Crystal; Space group; System; Theory; Remark; net magnetic moment of the simulation cell (spin only) [μB]; Maximum site-projected spin moment [μB]
CaLa2RuO6; P21/c; Sn_Ca, site fraction 1/4; optB88-vdW; -; 6; 1.278
beta-K2SO4-type Ba2SiO4; -; Ga_Si, site fraction 1/4; DFT (LDA); -; 0.983; 0.174
Rb2NiS2; Immm; As_S, doped with 12.5% arsenic; DFT (LDA); -; 1; 0.292
In3GaAl2N6; R3; neutral Va_In, 24-atom supercell; DFT-r2SCAN; -; 3; 0.610
MgHg2ZnS4; R3m; Au_Zn, site fraction 1/4; BEEF-vdW; doubtful: the moment doesn't fit the electron count, so bands are partly filled on this k-mesh; 0.558; 0.140
RaPdO3; P63mc; neutral Va_Pd, 30-atom supercell; DFT (LDA); doubtful: the moment doesn't fit the electron count, so bands are partly filled on this k-mesh; 3.582; 0.422
SrCaPb2Te4; P2/m; Al_Pb (site 1 of 2), site fraction 1/8; DFT-r2SCAN; -; 1; 0.388
Cd3InGaO6; R3m; N substituting for O (site 5 of 6), 4.17% N; DFT-r2SCAN; -; 1; 0.585